Calculated properties

Formula; Case; Theory; Remark; Smallest distance between an tungsten atom and any aluminum atom [Å]; Smallest distance between an tungsten atom and any copper atom [Å]; net Bader charge of the W solute atom [e]; Dilation normal to the GB plane relative to the clean GB [Å]
W on the Cu site at the (101)[010] symmetric tilt grain boundary of θ-CuAl2; boundary loaded with 1.08 solute atoms per nm²; DFT-r2SCAN; a lower structure of the clean boundary exists; 2.54; 2.55; -3.49; 0.09